Calculated properties

With transition-state theory on rev-vdW-DF2//r2SCAN+rVV10, we obtain for the reaction [C4H10O3P]H* + HfCl4 → [C4H10O3P]HfCl3* + HCl at a full inhibitor layer of butylphosphonic acid (bound by BuPO3H2 → PC4H10O3* + ½ H2; 5.7 per nm²) on clean (0001) facet of Ru (1.57 nm² supercell, gas pressure 10 Pa) (remark: not checked against measurements; a chelated product may be lower; a higher saddle may lie on the way; an unconfirmed saddle; the reference layer relaxed to a lower form; the separated products may be too high; with estimated vibrations) a log10 of the net rate per site in s⁻¹, ignoring competing reactions (150 °C) of -17.0, a log10 of the net rate per site in s⁻¹, ignoring competing reactions (250 °C) of -13.4 and a log10 of the net rate per site in s⁻¹, ignoring competing reactions (350 °C) of -10.9.
Calculations on N on O's site in amorphous InGaZnO4 (cooled at 270 K/ps) (at an O site originally bonded to Zn at 1.89 Å, Zn at 1.95 Å, Zn at 2.10 Å, In at 2.17 Å) with DD-PBE0 (remark: a learned potential made the glass; not checked against measurements, and a related check on crystals missed; one site in one model) yield a transition level below conduction band (+1/-1) of 1.41 eV and a transition level above valence band (+1/-1) of 1.98 eV.